Calculated properties

Calculations on the product complex of the gas-phase oxygen transfer Ru(cymene) + N2O → RuO(cymene) + N2 (triplet; cymene: p-cymene) with ωB97X-D3(BJ) yield a length of the additional Ru-N bond between the two reactants of 2.06 angstrom, a Mayer bond index of the additional Ru–N bond joining the two reactants of 0.43, a q_Hirshfeld (first reactant fragment) of 0.37 e and a fragment spin population of reactant 1 of 1.13.
Calculations on the gas-phase protolysis Ru(Me-amd)2(CO)2 + H2O2 → Ru(Me-amd)(OOH)(CO)2 + HMe-amd (HMe-amd: N,N'-dimethylacetamidine, Me-amd: N,N'-dimethylacetamidinate) with ωB97X-D3(BJ) yield a first reactant's reacting Ru–N bond length of 2.09 angstrom, a Mayer bond order of the reacting Ru-N bond in the first reactant of 1.02, a Hirshfeld partial charge on the Ru atom of the first reactant of 0.42 e, a length of the reacting H–O bond in the second reactant of 0.97 angstrom and a Mayer bond order of the reacting H-O bond in the second reactant of 0.98.
With ωB97X-D3(BJ), we obtain for the product complex of the gas-phase reaction Ru(cyclo[CHCHCHCHN])(EtCp) + Si(OH)3(Si(OH)3) → Ru(Si(OH)3)(EtCp) + Si(OH)3(cyclo[NCHCHCHCH]) (singlet; second reactant: a molecular model of an oxygen vacancy, which is an Si-Si bond; surface modeled: silica) a d(Ru–N) for the bond broken by the reaction of 3.04 angstrom, a MBO(Ru–N) for the bond broken during the reaction of 0.00, a scissile Si–Si bond distance of 3.79 angstrom, a Mayer bond order of the silicon–silicon bond that breaks during the reaction of 0.00, a d(Ru–Si) for the bond formed by the reaction of 2.32 angstrom and a Mayer bond order for the ruthenium–silicon bond established in the course of the reaction of 0.98.